DFT results

With PBEsol, we obtain for InAlPAs [Pmm2] (at 6 GPa) a directional harmonic mean hole mass ⟨1/mh*⟩⁻¹ of 0.217 m0.

With PBEsol+D3(BJ), we obtain for triclinic Cu2InAlS2Se2 [P1] (under 6 GPa) a directional harmonic mean hole mass ⟨1/mh*⟩⁻¹ of 0.419 m0.

With r²SCAN, we obtain for InGa4P4Sb [Cm] a directional harmonic mean hole mass ⟨1/mh*⟩⁻¹ of 0.192 m0.

Calculations on triclinic C16H4Cl4N4 [P-1] with rVV10 (remark: doubtful) yield a directional harmonic mean hole mass ⟨1/mh*⟩⁻¹ of 1.196 m0.

Calculations on rhombohedral KBa2O6I [R-3] with PBEsol (remark: doubtful: the cell's symmetry or starting geometry may have kept it from a lower structure) yield a directional harmonic mean hole mass ⟨1/mh*⟩⁻¹ of 2.276 m0.

With PBEsol, we obtain for orthorhombic Ca2PtO4 [Cmmm] (remark: doubtful) a directional harmonic mean hole mass ⟨1/mh*⟩⁻¹ of 1.655 m0.

With r²SCAN, we obtain for Mg8TiSi3O16 [Pm] a directional harmonic mean hole mass ⟨1/mh*⟩⁻¹ of 2.126 m0 and a median optical transition energy of 12.06 eV.

With LDA, we obtain for In2H2FBr3 [P3m1] a directional harmonic mean hole mass ⟨1/mh*⟩⁻¹ of 2.067 m0.

Calculations on monoclinic S2As2O9 [P21/c] with r2SCAN+D3(BJ) yield a directional harmonic mean hole mass ⟨1/mh*⟩⁻¹ of 2.497 m0.

Calculations on tetragonal MgMnSe2 [P-4m2] with AM05 yield a directional harmonic mean hole mass ⟨1/mh*⟩⁻¹ of 0.413 m0 and a maximum site-projected spin moment of 4.457 Bohr magnetons.

With r²SCAN, we obtain for orthorhombic SnGeO4 [Cmmm] ((100)-plane biaxial strain: +2.4%) a directional harmonic mean hole mass ⟨1/mh*⟩⁻¹ of 1.477 m0, a strain energy of 18.55 meV atom⁻¹ and a mean in-plane stress (negative in compression) of 11.53 GPa.

With mBEEF, we obtain for tetragonal Be4ZnS5 [I-4m2] a directional harmonic mean hole mass ⟨1/mh*⟩⁻¹ of 0.581 m0.